Calculated properties

HSE06 predicts that ordered AgAl0.75Ga0.25Te2 [P1, #1] has a ΔE_mix vs. P21/c AgGaTe2 and P21/c AgAlTe2 of 0.505 meV per atom.